Simulation summary

Q: What does a mean-field microkinetic model on optB88-vdW//rev-vdW-DF2 (worse than guessing on published processes) give for thermal ALD of Ni on Ni(111) from Ni(tmeda)Cl2, then O2, then CH3OH (doses: 10 Pa for 2 s then 100 Pa for 10 s then 100 Pa for 10 s, with 5 s purges, tmeda: tetramethylethylenediamine) (remark: this model missed its lab check; the model has no sink for the precursor's carbon, so any that stays limits growth; no growth of Ni, with solid NiO favoured; that may be false, as this functional puts deposition too far uphill)?
A: The net Ni growth per cycle (100 °C) is 0.00 atoms/nm², the net Ni growth per cycle (200 °C) is 0.00 atoms/nm², the net Ni growth per cycle (300 °C) is 0.00 atoms/nm² and the net Ni growth per cycle (400 °C) is 0.00 atoms/nm².